1. amorphous In-Zn oxide (In:Zn = 2:1), O atom (bonded to 3 In and 1 Zn; 2.70 Å from the defect) at an O vacancy holding two H (charge 0; as two H on metals; the missing O was bonded to 4 In; nearest metals In at 1.7 Å, In at 2.4 Å, In at 2.4 Å, In at 2.8 Å and Zn at 3.7 Å): DFT-r2SCAN (remark: such values missed their lab check; a learned potential made the glass; includes a lasting rearrangement of the glass; the sign means little, as η is near 1) ¹⁷O quadrupolar coupling constant C_Q -2.01 MHz, electric field gradient asymmetry parameter 0.92
2. amorphous phase of In-Ga-Zn-O with 2:1:3 cation stoichiometry, O atom (bonded to 1 Ga and 3 Zn; 3.12 Å from the defect) at an O vacancy holding one H (charge -1; as H on metal; the missing O was bonded to 2 In and 1 Ga; nearest metals In at 1.9 Å, Ga at 1.9 Å, In at 2.4 Å, Zn at 2.6 Å and Zn at 3.3 Å): DFT-r2SCAN (remark: such values missed their lab check; a learned potential made the glass; it may ionize in a larger cell; metals trap two of the electrons, and in HSE06 such forms are almost never as stable as charge +1) ¹⁷O quadrupolar coupling constant C_Q -3.27 MHz, electric field gradient asymmetry parameter 0.69